Task: estimate the DFT (r2SCAN) result for the (100) surface plane of YScCu (#62) (outermost layer Cu, subsurface Sc).
Answer: surface energy per unit area 1.36 J m-2

Task: estimate the DFT (r2SCAN) result for the (110) surface plane of SrNiGe$_{2}$ (#63) (outermost layer Sr, subsurface Ge).
Answer: surface energy per unit area 0.87 J m-2

Task: estimate the r2SCAN+U result for the (100) surface of CsMnHP3O10 (C2) (ending in half a plane of O over P, O, half a plane of O and O).
Answer: surface energy per unit area 0.43 J m-2

Task: estimate the DFT (r2SCAN) result for the (101) surface plane of Mg(OH)F (magnesium hydroxyfluoride) (#62) (outermost layer H, subsurface F).
Answer: surface energy per unit area 0.60 J m-2